| formula | space group | theory | result |
|---|---|---|---|
| CsCuHfTe3 | Cmcm | r2SCAN+rVV10 | E_form -0.93 eV per atom |
| Co2MgO4 | Pnma | r²SCAN | max. principal κ_L (300 K, BTE, r2SCAN) 26.25 W/m-K; κ_lat/α_linear (r2SCAN, 300 K) 2.00 MW/m |